Computed values

With SCAN0, we obtain for Ca6S4Se [C2/m] (remark: doubtful: it includes the strain energy of another functional's geometry) an energy of mixing from Ca6S5 and Ca6Se5 in the C2/m structure of 4.017 meV/atom.